[r2SCAN+D3(BJ)-ATM+SOC] 4H(b)-tantalum diselenide, Li_Ta (site 1 of 2), 1 out of 12: density of states within about 0.4 eV of the Fermi level = 0.511 states/eV per atom
[PET-MAD-S 1.6 (machine-learned potential)] Ca₂NF (calcium nitride fluoride) in Fd3̄m, No. 227 (remark: without LO-TO splitting): highest zone-center phonon frequency = 537 cm-1
[hybrid DFT (HSE06)] B8 aluminum phosphide (112̄0) surface, 5.4-Å-thick slab: density of states within about 0.4 eV of the Fermi level = 0.253 states/eV per atom
[DFT (r2SCAN)] Hf3 Ti5 Zn2 in Amm2, No. 38: volume = 18.2 Å³/atom
[r2SCAN+D3(BJ)] Hf2 S3 Se3 Ta1 in R3, No. 146, ultrathin sheet, N = 2 layers: mean distance to the nearest neighbour = 2.533 Å, height between the outermost atoms = 9.135 Å, mean spacing of the layers = 6.074 Å
[DFT-PBEsol] La1 Mg3 Rh8 in Cm, No. 8, Mg_Rh (q = 0) (site 4 of 4), vs. pure elements, 36 atoms/cell: formation energy = -0.30 eV
[PET-OMat-S (machine-learned potential)] chalcopyrite cadmium tin arsenide, Mg_Sn, 1 out of 8: substitution energy = 0.26 eV
[DFT (r2SCAN)] Ag2 In3 in C2/m, No. 12: lattice constant a = 10.51 Å, lattice constant b = 3.261 Å, lattice constant c = 7.190 Å, density = 8.603 g/cm³, mean distance to the nearest neighbour = 2.936 Å, β of the conventional cell = 118.6 °